First-principles data

| formula | symmetry | case | method | remark | vertical luminescence energy for conduction-band electron capture, initial defect charge +1 [eV] | vertical optical ionization energy, electron to the conduction band, initial charge state 0 [eV] | E_opt (vertical), hole photoionization to the valence band from charge +1 [eV] |
|---|---|---|---|---|---|---|---|
| 2H-MoS₂ | P6₃/mmc | F-for-S substitution, spin-polarized, total moment 0 μB at charge state +1 and 1 μB at charge state 0 | HISS | such values missed their lab check | 0.57 | 1.31 | 0.75 |